DFT results

| Compound | Space group | Case | Theory | Remark | κph(300 K) along c [W/(m·K)] |
|---|---|---|---|---|---|
| IGZO | R3m | La substitutional on In (LaIn), ordered model, neutral, 1e20 defects/cm³ | PBEsol (partly with r2SCAN force constants) + T-matrix and Boltzmann transport | the same calculation in r2SCAN missed its lab check; the real, disordered material conducts heat much less well | 15.0 |